Calculations on orthorhombic MgVO3 (Cmcm, no. 63) with PBEsol+DMFT yield a largest long-lived d-shell local moment in the paramagnetic state of 1.010 Bohr magnetons and a maximum instantaneous local moment of a d shell of 1.584 Bohr magnetons. With DFT-PBEsol, we obtain for orthorhombic Au4Ga3 (Fmm2, no. 42) a computed energy band gap of 0.00 eV. With r2SCAN+SOC, we obtain for a neutral Zr-on-Al antisite in ScZrTiAl (P4/nmm) (32-atom cell) a DOS within ~0.4 eV of EF of 1.042 states/eV per atom. Calculations on a (110)-oriented monoclinic MgMnBi2S4Br2 surface (C2/m, no. 12) (slab thickness = 11.1 Å) with DFT-PBEsol (remark: not the ground state) yield a conduction band minimum below the vacuum level of 4.29 eV.